Calculated properties

| formula | space group | system | functional | remark | result | lab value |
|---|---|---|---|---|---|---|
| monoclinic LaAlSe2 | Cm | at 3 GPa | r2SCAN0 | - | median photon energy hν for optical transitions 5.221 eV | - |
| monoclinic Sc5GaN6 | C2/m | - | r²SCAN | doubtful | average electron effective mass 0.32 m0 | - |
| L12-ordered Fe3Pt | - | - | WC | - | average DOS within approximately ±0.2 eV of the Fermi level 1.185 states/eV per atom; ⟨vF⟩ 2.915 10⁵ m/s; near-EF spin polarization -31.89 %; largest on-site spin moment 2.580 Bohr magnetons | ordered moment 2.7 μB (Cu3Au type, for Fe, 4.2 K, atomically ordered) |
| orthorhombic Ni3AgCu2Al2 | Pmmm | - | r2SCAN+rVV10 | - | formation energy from the elements -0.25 eV per atom | - |